Computed values

O_i in a-In-Zn-O (In:Zn = 1:2), at a site where it rests at charge 0 as a peroxide ion, with O bonded to Zn at 1.95 Å, Zn at 2.30 Å, In at 2.31 Å, and O bonded to Zn at 1.93 Å, Zn at 2.11 Å, Zn at 2.41 Å; DD-PBE0 (remark: a learned potential made the glass; not checked against measurements, and a related check on crystals missed; one site in one model); transition level below conduction band (0/-2): 0.85 eV; transition level above valence band (0/-2): 1.86 eV
excess Li atom in borophosphosilicate glass with B/Si = 3/14 and P/Si = 2/14, EF at midgap; HSE06 on r2SCAN geometries (remark: not checked against measurements; the glass is a bond-switching model); most stable charge state: 1 e